DFT results

## Ag in R-3m
DFT (r2SCAN) results
reflectivity at 450 nm: 91 %
reflectivity at 550 nm: 93 %
reflectivity at 633 nm: 94 %
reflectivity at 650 nm: 94 %